DFT results

compound; system; method; remark; Gibbs energy of the reactant complex relative to the separated reactants (25 °C) [kJ/mol]; Gibbs energy of the first transition state relative to the separated reactants (Si-O forms, Si-Sb breaks and H transfer, 25 °C) [kJ/mol]; Gibbs energy of the intermediate relative to the separated reactants (with the bond broken and a new group on the center, 25 °C) [kJ/mol]; Gibbs energy of the second transition state relative to the separated reactants (H transfer, 25 °C) [kJ/mol]; Gibbs energy of the product complex relative to the separated reactants (25 °C) [kJ/mol]
aqueous cleavage of the Si-Sb bond of SiH2(OH)-SbH2 (a cluster model of antimony-doped silicon) by water (helped by H3PO4); extra explicit H2O: 3, etchant: 1 mol/L, pathway: direct, no adduct; LC-ωPBE-D3(BJ)/SMD//B3LYP-D4; this method missed its lab check; 22.6; 78.1; 60.1; 66.3; -48.7